Computed values

formula, space group, method, "calculated smallest direct band-gap energy Eg,dir [eV]"
InLiSi2O6, C2/c, r2SCAN meta-GGA, 4.72